{"compound": "K-Zn-Bi compound K6ZnBi5", "space_group": "No. 59", "system": "geometry optimized at the r²SCAN level, axis convention a < c < b", "method": "r²SCAN", "remark": "without dispersion, so weakly bound layers or chains may lie too far apart; its Fermi surface is small, so slight doping could change this greatly", "a-axis ρ₀λ figure of merit in the constant-mean-free-path approximation [×10⁻¹⁶ Ω m²]": 53.1, "(ρ₀λ)_b, constant mean free path [×10⁻¹⁶ Ω m²]": 5290, "resistivity–mean free path product for transport along c, constant-λ approximation [×10⁻¹⁶ Ω m²]": 11700, "product of bulk resistivity and electron mean free path ρ0λ (constant λ, conductivity averaged over directions) [×10⁻¹⁶ Ω m²]": 157}
{"compound": "Re2SbO6", "space_group": "C2/c", "system": "r2SCAN structure, axes b < c < a", "method": "PBEsol", "product of bulk resistivity and electron mean free path ρ0λ (constant λ, conductivity averaged over directions) [×10⁻¹⁶ Ω m²]": 29.1}
{"compound": "lanthanum ruthenium boride (LaRu3B2)", "space_group": "No. 191", "system": "r2SCAN lattice parameters and atomic positions", "method": "r²SCAN + SOC", "a-axis ρ₀λ figure of merit in the constant-mean-free-path approximation [×10⁻¹⁶ Ω m²]": 12.2, "resistivity–mean free path product for transport along c, constant-λ approximation [×10⁻¹⁶ Ω m²]": 9.16, "product of bulk resistivity and electron mean free path ρ0λ (constant λ, conductivity averaged over directions) [×10⁻¹⁶ Ω m²]": 11.0}
{"compound": "LaRu2Al2B", "space_group": "P4/mmm", "system": "r2SCAN structure", "method": "r²SCAN + SOC", "a-axis ρ₀λ figure of merit in the constant-mean-free-path approximation [×10⁻¹⁶ Ω m²]": 27.8, "resistivity–mean free path product for transport along c, constant-λ approximation [×10⁻¹⁶ Ω m²]": 19.6, "product of bulk resistivity and electron mean free path ρ0λ (constant λ, conductivity averaged over directions) [×10⁻¹⁶ Ω m²]": 24.4}
{"compound": "La-Ru-Pb compound La5RuPb3", "space_group": "No. 193", "system": "r2SCAN lattice parameters and atomic positions", "method": "r²SCAN", "a-axis ρ₀λ figure of merit in the constant-mean-free-path approximation [×10⁻¹⁶ Ω m²]": 65.7, "resistivity–mean free path product for transport along c, constant-λ approximation [×10⁻¹⁶ Ω m²]": 21.3, "product of bulk resistivity and electron mean free path ρ0λ (constant λ, conductivity averaged over directions) [×10⁻¹⁶ Ω m²]": 38.7}
{"compound": "sodium zinc antimonide (NaZn4Sb3)", "space_group": "No. 194", "system": "r2SCAN lattice parameters and atomic positions", "method": "HSE06", "remark": "its Fermi surface is small, so slight doping could change this greatly; it has a gap, or nearly one, in some functional, so may be no metal", "a-axis ρ₀λ figure of merit in the constant-mean-free-path approximation [×10⁻¹⁶ Ω m²]": 549, "resistivity–mean free path product for transport along c, constant-λ approximation [×10⁻¹⁶ Ω m²]": 2400, "product of bulk resistivity and electron mean free path ρ0λ (constant λ, conductivity averaged over directions) [×10⁻¹⁶ Ω m²]": 738}
{"compound": "NaHg2", "space_group": "P6/mmm", "system": "r2SCAN structure", "method": "r²SCAN + SOC", "remark": "the lattice has imaginary phonons at 295 K in one or more functionals", "a-axis ρ₀λ figure of merit in the constant-mean-free-path approximation [×10⁻¹⁶ Ω m²]": 15.2, "resistivity–mean free path product for transport along c, constant-λ approximation [×10⁻¹⁶ Ω m²]": 10.7, "product of bulk resistivity and electron mean free path ρ0λ (constant λ, conductivity averaged over directions) [×10⁻¹⁶ Ω m²]": 13.3}
{"compound": "HfNiGe", "space_group": "Pnma", "system": "r2SCAN structure, axes b < a < c", "method": "r²SCAN", "a-axis ρ₀λ figure of merit in the constant-mean-free-path approximation [×10⁻¹⁶ Ω m²]": 179, "(ρ₀λ)_b, constant mean free path [×10⁻¹⁶ Ω m²]": 84.7, "resistivity–mean free path product for transport along c, constant-λ approximation [×10⁻¹⁶ Ω m²]": 119, "product of bulk resistivity and electron mean free path ρ0λ (constant λ, conductivity averaged over directions) [×10⁻¹⁶ Ω m²]": 116}
{"compound": "La-Pd-Al compound LaPd2Al3", "space_group": "No. 191", "system": "r2SCAN lattice parameters and atomic positions", "method": "HSE06", "a-axis ρ₀λ figure of merit in the constant-mean-free-path approximation [×10⁻¹⁶ Ω m²]": 10.8, "resistivity–mean free path product for transport along c, constant-λ approximation [×10⁻¹⁶ Ω m²]": 15.5, "product of bulk resistivity and electron mean free path ρ0λ (constant λ, conductivity averaged over directions) [×10⁻¹⁶ Ω m²]": 12.0}
{"compound": "Sc-Ni compound ScNi", "space_group": "No. 221", "system": "r2SCAN lattice parameters and atomic positions", "method": "LAK", "ρ₀ × λ, isotropic constant electron mean free path [×10⁻¹⁶ Ω m²]": 7.14}
{"compound": "AuCu3-type YSn3", "method": "HSE06", "remark": "not checked against measurements", "ρ₀ × λ, isotropic constant electron mean free path [×10⁻¹⁶ Ω m²]": 9.12}
{"compound": "La-Sn compound La3Sn5", "space_group": "No. 63", "system": "r2SCAN-optimized geometry with lattice parameters b < a < c", "method": "r²SCAN", "a-axis ρ₀λ figure of merit in the constant-mean-free-path approximation [×10⁻¹⁶ Ω m²]": 30.3, "(ρ₀λ)_b, constant mean free path [×10⁻¹⁶ Ω m²]": 33.2, "resistivity–mean free path product for transport along c, constant-λ approximation [×10⁻¹⁶ Ω m²]": 21.2, "product of bulk resistivity and electron mean free path ρ0λ (constant λ, conductivity averaged over directions) [×10⁻¹⁶ Ω m²]": 27.2}
{"compound": "LiMg2Ga", "space_group": "Fm-3m", "system": "r2SCAN structure", "method": "r²SCAN", "ρ₀ × λ, isotropic constant electron mean free path [×10⁻¹⁶ Ω m²]": 24.0}
{"compound": "MoB-type tungsten monoboride", "system": "r2SCAN lattice parameters and atomic positions", "method": "HSE06", "a-axis ρ₀λ figure of merit in the constant-mean-free-path approximation [×10⁻¹⁶ Ω m²]": 9.31, "resistivity–mean free path product for transport along c, constant-λ approximation [×10⁻¹⁶ Ω m²]": 15.1, "product of bulk resistivity and electron mean free path ρ0λ (constant λ, conductivity averaged over directions) [×10⁻¹⁶ Ω m²]": 10.7}
{"compound": "Zr-In compound ZrIn3", "space_group": "No. 139", "system": "r2SCAN lattice parameters and atomic positions", "method": "r²SCAN + SOC", "a-axis ρ₀λ figure of merit in the constant-mean-free-path approximation [×10⁻¹⁶ Ω m²]": 18.7, "resistivity–mean free path product for transport along c, constant-λ approximation [×10⁻¹⁶ Ω m²]": 40.8, "product of bulk resistivity and electron mean free path ρ0λ (constant λ, conductivity averaged over directions) [×10⁻¹⁶ Ω m²]": 22.8}
{"compound": "δ-Pd2Al3", "space_group": "No. 164", "system": "r2SCAN lattice parameters and atomic positions", "method": "r²SCAN + SOC", "a-axis ρ₀λ figure of merit in the constant-mean-free-path approximation [×10⁻¹⁶ Ω m²]": 13.0, "resistivity–mean free path product for transport along c, constant-λ approximation [×10⁻¹⁶ Ω m²]": 20.2, "product of bulk resistivity and electron mean free path ρ0λ (constant λ, conductivity averaged over directions) [×10⁻¹⁶ Ω m²]": 14.7}
{"compound": "copper(II) selenide (CuSe)", "space_group": "No. 63", "system": "r²SCAN geometry, a < b < c setting", "method": "PBEsol", "a-axis ρ₀λ figure of merit in the constant-mean-free-path approximation [×10⁻¹⁶ Ω m²]": 16.3, "(ρ₀λ)_b, constant mean free path [×10⁻¹⁶ Ω m²]": 18.7, "resistivity–mean free path product for transport along c, constant-λ approximation [×10⁻¹⁶ Ω m²]": 118, "product of bulk resistivity and electron mean free path ρ0λ (constant λ, conductivity averaged over directions) [×10⁻¹⁶ Ω m²]": 24.3}
{"compound": "Chevrel phase CaMo6S8", "system": "r2SCAN lattice parameters and atomic positions", "method": "HSE06", "a-axis ρ₀λ figure of merit in the constant-mean-free-path approximation [×10⁻¹⁶ Ω m²]": 46.6, "resistivity–mean free path product for transport along c, constant-λ approximation [×10⁻¹⁶ Ω m²]": 36.2, "product of bulk resistivity and electron mean free path ρ0λ (constant λ, conductivity averaged over directions) [×10⁻¹⁶ Ω m²]": 42.6}
{"compound": "Ca-Ag compound CaAg", "space_group": "No. 63", "method": "HSE06", "remark": "not checked against measurements", "a-axis ρ₀λ figure of merit in the constant-mean-free-path approximation [×10⁻¹⁶ Ω m²]": 18.0, "(ρ₀λ)_b, constant mean free path [×10⁻¹⁶ Ω m²]": 15.1, "resistivity–mean free path product for transport along c, constant-λ approximation [×10⁻¹⁶ Ω m²]": 10.2, "orientation-averaged ρ₀λ figure of merit in the constant-mean-free-path approximation [×10⁻¹⁶ Ω m²]": 13.6}
{"compound": "zirconium aluminum carbide (Zr3Al4C6)", "space_group": "No. 166", "system": "r2SCAN lattice parameters and atomic positions", "method": "HSE06", "a-axis ρ₀λ figure of merit in the constant-mean-free-path approximation [×10⁻¹⁶ Ω m²]": 29.8, "resistivity–mean free path product for transport along c, constant-λ approximation [×10⁻¹⁶ Ω m²]": 245, "product of bulk resistivity and electron mean free path ρ0λ (constant λ, conductivity averaged over directions) [×10⁻¹⁶ Ω m²]": 42.1}
{"compound": "Heusler LiNi2Sn", "method": "PBEsol", "remark": "not checked against measurements; the lattice has imaginary phonons at 295 K in one or more functionals", "ρ₀ × λ, isotropic constant electron mean free path [×10⁻¹⁶ Ω m²]": 7.23}
{"compound": "Ag-Sc-Al compound Ag2ScAl", "space_group": "No. 225", "system": "r2SCAN lattice parameters and atomic positions", "method": "LAK", "ρ₀ × λ, isotropic constant electron mean free path [×10⁻¹⁶ Ω m²]": 15.2}
{"compound": "La-Au compound LaAu2", "space_group": "No. 191", "system": "r2SCAN lattice parameters and atomic positions", "method": "HSE06", "remark": "the lattice has imaginary phonons at 295 K in one or more functionals", "a-axis ρ₀λ figure of merit in the constant-mean-free-path approximation [×10⁻¹⁶ Ω m²]": 11.0, "resistivity–mean free path product for transport along c, constant-λ approximation [×10⁻¹⁶ Ω m²]": 16.8, "product of bulk resistivity and electron mean free path ρ0λ (constant λ, conductivity averaged over directions) [×10⁻¹⁶ Ω m²]": 12.4}
{"compound": "C36 Laves phase TiCr2", "system": "r2SCAN lattice parameters and atomic positions", "method": "HSE06", "a-axis ρ₀λ figure of merit in the constant-mean-free-path approximation [×10⁻¹⁶ Ω m²]": 15.3, "resistivity–mean free path product for transport along c, constant-λ approximation [×10⁻¹⁶ Ω m²]": 18.3, "product of bulk resistivity and electron mean free path ρ0λ (constant λ, conductivity averaged over directions) [×10⁻¹⁶ Ω m²]": 16.2}
{"compound": "Li-Ru-Ga compound LiRuGa2", "space_group": "No. 225", "method": "r²SCAN", "remark": "not checked against measurements", "ρ₀ × λ, isotropic constant electron mean free path [×10⁻¹⁶ Ω m²]": 8.77}
{"compound": "ZrAl3-type Pd3In", "space_group": "No. 139", "system": "r2SCAN lattice parameters and atomic positions", "method": "HSE06", "a-axis ρ₀λ figure of merit in the constant-mean-free-path approximation [×10⁻¹⁶ Ω m²]": 28.5, "resistivity–mean free path product for transport along c, constant-λ approximation [×10⁻¹⁶ Ω m²]": 33.2, "product of bulk resistivity and electron mean free path ρ0λ (constant λ, conductivity averaged over directions) [×10⁻¹⁶ Ω m²]": 29.9}
{"compound": "NiAsSe", "space_group": "No. 198", "system": "r2SCAN lattice parameters and atomic positions", "method": "LAK", "ρ₀ × λ, isotropic constant electron mean free path [×10⁻¹⁶ Ω m²]": 16.5}
{"compound": "NiAs-type IrSn", "system": "r2SCAN lattice parameters and atomic positions", "method": "LAK", "a-axis ρ₀λ figure of merit in the constant-mean-free-path approximation [×10⁻¹⁶ Ω m²]": 10.0, "resistivity–mean free path product for transport along c, constant-λ approximation [×10⁻¹⁶ Ω m²]": 14.4, "product of bulk resistivity and electron mean free path ρ0λ (constant λ, conductivity averaged over directions) [×10⁻¹⁶ Ω m²]": 11.1}
{"compound": "Li7Sn2", "space_group": "Cmmm", "system": "r2SCAN structure, axes c < a < b", "method": "PBEsol", "a-axis ρ₀λ figure of merit in the constant-mean-free-path approximation [×10⁻¹⁶ Ω m²]": 49.3, "(ρ₀λ)_b, constant mean free path [×10⁻¹⁶ Ω m²]": 104, "resistivity–mean free path product for transport along c, constant-λ approximation [×10⁻¹⁶ Ω m²]": 26.6, "product of bulk resistivity and electron mean free path ρ0λ (constant λ, conductivity averaged over directions) [×10⁻¹⁶ Ω m²]": 44.4}
{"compound": "Nb3Au2", "space_group": "I4/mmm", "system": "r2SCAN structure", "method": "r²SCAN + SOC", "a-axis ρ₀λ figure of merit in the constant-mean-free-path approximation [×10⁻¹⁶ Ω m²]": 10.8, "resistivity–mean free path product for transport along c, constant-λ approximation [×10⁻¹⁶ Ω m²]": 18.5, "product of bulk resistivity and electron mean free path ρ0λ (constant λ, conductivity averaged over directions) [×10⁻¹⁶ Ω m²]": 12.5}
{"compound": "lanthanum osmium germanide (LaOsGe3)", "space_group": "No. 107", "system": "r2SCAN lattice parameters and atomic positions", "method": "r²SCAN + SOC", "a-axis ρ₀λ figure of merit in the constant-mean-free-path approximation [×10⁻¹⁶ Ω m²]": 27.1, "resistivity–mean free path product for transport along c, constant-λ approximation [×10⁻¹⁶ Ω m²]": 13.5, "product of bulk resistivity and electron mean free path ρ0λ (constant λ, conductivity averaged over directions) [×10⁻¹⁶ Ω m²]": 20.3}
{"compound": "Mo-Pt compound MoPt2", "space_group": "No. 71", "method": "r²SCAN + SOC", "remark": "not checked against measurements; the lattice has imaginary phonons at 295 K in one or more functionals", "a-axis ρ₀λ figure of merit in the constant-mean-free-path approximation [×10⁻¹⁶ Ω m²]": 5.21, "(ρ₀λ)_b, constant mean free path [×10⁻¹⁶ Ω m²]": 11.6, "resistivity–mean free path product for transport along c, constant-λ approximation [×10⁻¹⁶ Ω m²]": 17.6, "orientation-averaged ρ₀λ figure of merit in the constant-mean-free-path approximation [×10⁻¹⁶ Ω m²]": 8.95}